Cl₈Na₂PbPu in P2/m was studied in r2SCAN+rVV10, where its electron effective mass at 18° from the normal to the bc plane equals 17 m_e.